First-principles data

compound & theory & remark & result \\
\hline
amorphous Ge33S37Se30 & r2SCAN+rVV10 & a learned potential made the glass & mass density 3.381 g/cm^3; tensile modulus 16.582 GPa; average number of nearest neighbors per atom 2.657; mean bond distance 2.299 Å; formation energy per atom -0.249 eV per atom \\
amorphous 57.1ZrO2-14.3Bi2O3-28.6TiO2 (mol%) & r2SCAN+rVV10 & a learned potential made the glass & mass density 6.16 g/cm^3 \\